Calculated properties

Ga3InAs4 [Pm-3m, No. 221]
functional: rSCAN
remark: doubtful: it includes the strain energy of another functional's geometry
energy of mixing from InAs and GaAs in the Fm-3m structure: 33.98 meV/atom